Simulation summary

Calculations on an In atom (bonded to 6 O; to 5 O without the defect; 2.41 Å from the defect) at interstitial H (charge +1; as a hydroxyl; nearest metals Zn at 2.3 Å, Zn at 2.4 Å, In at 2.4 Å, Zn at 2.4 Å and In at 2.8 Å) in amorphous In-Zn oxide (In:Zn = 1:2) with r²SCAN (remark: such values missed their lab check, which had only other elements; a learned potential made the glass) yield a nuclear quadrupole interaction constant C_Q(¹¹⁵In) of 173 MHz and an electric field gradient asymmetry parameter of 0.45.

Calculations on an In atom (bonded to 5 O; 2.74 Å from the defect) at interstitial H (charge -1; as a hydroxyl; nearest metals Ga at 2.4 Å, Zn at 2.7 Å, In at 2.7 Å, In at 2.9 Å and Ga at 2.9 Å) in low-density a-InGaZnO₄ (ρ = 4.75 g/cm³) with HSE06 on r2SCAN geometries (remark: such values missed their lab check, which had only other elements; a learned potential made the glass; it may ionize in a larger cell; metals trap two of the electrons, and in HSE06 such forms are almost never as stable as charge +1) yield a nuclear quadrupole interaction constant C_Q(¹¹⁵In) of 311 MHz.

With HSE06 on r2SCAN geometries, we obtain for an In atom (bonded to 6 O at 2.11 to 2.35 Å) (the highest in coupling of 3 such) in amorphous In-Ga-Zn-O (In:Ga:Zn = 5:1:3) (defect-free quenched configuration #1) (remark: such values missed their lab check, which had only other elements; a learned potential made the glass) a nuclear quadrupole interaction constant C_Q(¹¹⁵In) of 230 MHz.

Calculations on an In atom (bonded to 5 O; 3.59 Å from the defect) at interstitial H (charge -1; as a hydroxyl; nearest metals Ga at 2.4 Å, In at 2.6 Å, In at 2.7 Å, Zn at 3.3 Å and In at 3.6 Å) in amorphous In-Ga-Zn-O (In:Ga:Zn = 3:1:2) with HSE06 on r2SCAN geometries (remark: such values missed their lab check, which had only other elements; a learned potential made the glass; it may ionize in a larger cell; metals trap two of the electrons, and in HSE06 such forms are almost never as stable as charge +1) yield a nuclear quadrupole interaction constant C_Q(¹¹⁵In) of -220 MHz.

Calculations on an In atom (bonded to 5 O at 2.08 to 2.22 Å) in amorphous In-Ga-Zn-O (In:Ga:Zn = 2:3:1) (defect-free quenched configuration #1) with r2SCAN with semicore states (remark: such values missed their lab check, which had only other elements; a learned potential made the glass) yield a nuclear quadrupole interaction constant C_Q(¹¹⁵In) of 216 MHz.

Calculations on an In atom (bonded to 5 O at 2.08 to 2.17 Å) in amorphous In-Ga mixed oxide with a molar In-to-Ga ratio of 3:1 (defect-free quenched configuration #4) with r²SCAN (remark: such values missed their lab check, which had only other elements; a learned potential made the glass) yield a nuclear quadrupole interaction constant C_Q(¹¹⁵In) of 189 MHz and an electric field gradient asymmetry parameter of 0.74.

Calculations on an In atom (with a share of the trapped electrons; neighbours O at 2.09, 2.15, 2.32 and 2.36 Å; nearest metal Ga at 2.67 Å; 1.62 Å from the defect) at an O vacancy (charge 0; the missing O was bonded to 1 In, 2 Ga and 1 Zn; nearest metals Ga at 1.6 Å, In at 1.6 Å, Zn at 1.9 Å, Ga at 3.2 Å and Ga at 3.2 Å) in amorphous In-Ga-Zn-O (In:Ga:Zn = 1:2:1) with r²SCAN (remark: such values missed their lab check, which had only other elements; a learned potential made the glass; includes a lasting rearrangement of the glass; the sign means little, as η is near 1) yield a nuclear quadrupole interaction constant C_Q(¹¹⁵In) of 239 MHz and an electric field gradient asymmetry parameter of 0.87.

With LAK on r2SCAN geometries, we obtain for an In atom (bonded to 6 O; 3.40 Å from the defect) at interstitial H (charge -1; as H on metal; nearest metals In at 1.8 Å, In at 2.1 Å, In at 2.9 Å, In at 2.9 Å and In at 3.2 Å) in amorphous In-Ga-Zn-O (In:Ga:Zn = 10:1:1) (remark: such values missed their lab check, which had only other elements; a learned potential made the glass; usually not the lowest form at this charge) a nuclear quadrupole interaction constant C_Q(¹¹⁵In) of 159 MHz.

With LAK on r2SCAN geometries, we obtain for an In atom (bonded to 5 O at 2.05 to 2.25 Å) in amorphous In-Ga-Zn-O (In:Ga:Zn = 4:2:3) (defect-free quenched configuration #1) (remark: such values missed their lab check, which had only other elements; a learned potential made the glass) a nuclear quadrupole interaction constant C_Q(¹¹⁵In) of -216 MHz.

Calculations on an In atom (bonded to 5 O; to 6 O without the defect; 2.14 Å from the defect) at an O vacancy (charge 0; the missing O was bonded to 4 In; nearest metals In at 1.6 Å, In at 2.1 Å, In at 2.1 Å and In at 2.7 Å) in amorphous In2O3 with HSE06 on r2SCAN geometries (remark: such values missed their lab check, which had only other elements; a learned potential made the glass; it may ionize in a larger cell) yield a nuclear quadrupole interaction constant C_Q(¹¹⁵In) of 177 MHz.

Calculations on an In atom (bonded to 6 O; 3.63 Å from the defect) at interstitial H (charge +1; as a hydroxyl; nearest metals In at 2.6 Å, In at 2.6 Å, In at 2.7 Å, In at 3.2 Å and In at 3.5 Å) in amorphous In-Ga-Zn-O (In:Ga:Zn = 4:1:1) with LAK on r2SCAN geometries (remark: such values missed their lab check, which had only other elements; a learned potential made the glass; the structure isn't a minimum in HSE06) yield a nuclear quadrupole interaction constant C_Q(¹¹⁵In) of 160 MHz.

With r²SCAN, we obtain for an In atom (bonded to 5 O at 2.07 to 2.22 Å) in amorphous In-Ga-Zn-O (In:Ga:Zn = 2:1:1) (defect-free quenched configuration #1) (remark: such values missed their lab check, which had only other elements; a learned potential made the glass) a nuclear quadrupole interaction constant C_Q(¹¹⁵In) of -131 MHz and an electric field gradient asymmetry parameter of 0.39.

With LAK on r2SCAN geometries, we obtain for an In atom (bonded to 6 O; 3.07 Å from the defect) at interstitial H (charge -1; as H on metal; nearest metals Zn at 1.6 Å, Zn at 1.9 Å, Zn at 2.8 Å, Zn at 3.0 Å and In at 3.1 Å) in amorphous In-Ga-Zn-O (In:Ga:Zn = 2:1:3) (remark: such values missed their lab check, which had only other elements; a learned potential made the glass; the structure isn't a minimum in HSE06; usually not the lowest form at this charge) a nuclear quadrupole interaction constant C_Q(¹¹⁵In) of -237 MHz.

With HSE06 on r2SCAN geometries, we obtain for an In atom (bonded to 5 O; 2.68 Å from the defect) at interstitial H (charge -1; as a hydroxyl; nearest metals Ga at 2.5 Å, In at 2.7 Å, Ga at 3.2 Å, In at 3.2 Å and Ga at 3.5 Å) in amorphous In-Ga-Zn-O (In:Ga:Zn = 2:2:1) (remark: such values missed their lab check, which had only other elements; a learned potential made the glass; it may ionize in a larger cell; metals trap two of the electrons, and in HSE06 such forms are almost never as stable as charge +1; includes a lasting rearrangement of the glass) a nuclear quadrupole interaction constant C_Q(¹¹⁵In) of 381 MHz.

With LAK on r2SCAN geometries, we obtain for an In atom (bonded to 6 O; 2.70 Å from the defect) at interstitial H (charge -1; as a hydroxyl; nearest metals Ga at 2.5 Å, In at 2.7 Å, Ga at 2.8 Å, In at 3.0 Å and Zn at 3.1 Å) in amorphous In-Ga-Zn-O (In:Ga:Zn = 1:1:2) (remark: such values missed their lab check, which had only other elements; a learned potential made the glass; the structure isn't a minimum in HSE06; metals trap two of the electrons, and in HSE06 such forms are almost never as stable as charge +1; includes a lasting rearrangement of the glass) a nuclear quadrupole interaction constant C_Q(¹¹⁵In) of 173 MHz.

Calculations on an In atom (bonded to 6 O; 2.87 Å from the defect) at interstitial H (charge -1; as H on metal; nearest metals Zn at 1.7 Å, Zn at 1.7 Å, Zn at 1.8 Å, In at 2.9 Å and Zn at 3.3 Å) in amorphous In-Ga-Zn oxide (In:Ga:Zn = 5:1:6) with HSE06 on r2SCAN geometries (remark: such values missed their lab check, which had only other elements; a learned potential made the glass; usually not the lowest form at this charge; includes a lasting rearrangement of the glass) yield a nuclear quadrupole interaction constant C_Q(¹¹⁵In) of 203 MHz.

With HSE06 on r2SCAN geometries, we obtain for an In atom (bonded to 5 O at 2.06 to 2.38 Å) in amorphous In-Ga-Zn-O (In:Ga:Zn = 3:1:1) (defect-free quenched configuration #4) (remark: such values missed their lab check, which had only other elements; a learned potential made the glass) a nuclear quadrupole interaction constant C_Q(¹¹⁵In) of 165 MHz.

Calculations on an In atom (with a share of the trapped electrons; neighbours O at 2.16, 2.19, 2.22 and 2.28 Å; nearest metal Zn at 2.77 Å; 1.89 Å from the defect) at an O vacancy (charge 0; the missing O was bonded to 2 In and 2 Zn; nearest metals Zn at 1.5 Å, In at 1.9 Å, In at 2.4 Å, Zn at 2.6 Å and Zn at 3.0 Å) in amorphous In-Zn mixed oxide with a molar In-to-Zn ratio of 1:3 with HSE06 on r2SCAN geometries (remark: such values missed their lab check, which had only other elements; a learned potential made the glass; it may ionize in a larger cell; includes a lasting rearrangement of the glass) yield a nuclear quadrupole interaction constant C_Q(¹¹⁵In) of 311 MHz and an electric field gradient asymmetry parameter of 0.61.

With HSE06 on r2SCAN geometries, we obtain for an In atom (bonded to 6 O; 3.69 Å from the defect) at interstitial H (charge +1; as a hydroxyl; nearest metals Ga at 2.5 Å, Ga at 2.5 Å, Ga at 2.7 Å, Ga at 2.7 Å and Ga at 2.8 Å) in amorphous In-Ga-Zn oxide (In:Ga:Zn = 1:4:1) (remark: such values missed their lab check, which had only other elements; a learned potential made the glass) a nuclear quadrupole interaction constant C_Q(¹¹⁵In) of 251 MHz.

Calculations on an In atom (bonded to 6 O; 2.56 Å from the defect) at an O vacancy holding two H (charge +2; as one H on metal and a hydroxyl; the missing O was bonded to 3 In; nearest metals In at 2.1 Å, In at 2.1 Å, In at 2.3 Å, In at 3.4 Å and In at 3.6 Å) in amorphous In-Zn mixed oxide with a molar In-to-Zn ratio of 5:1 with r²SCAN (remark: such values missed their lab check, which had only other elements; a learned potential made the glass; includes a lasting rearrangement of the glass) yield a nuclear quadrupole interaction constant C_Q(¹¹⁵In) of -111 MHz and an electric field gradient asymmetry parameter of 0.54.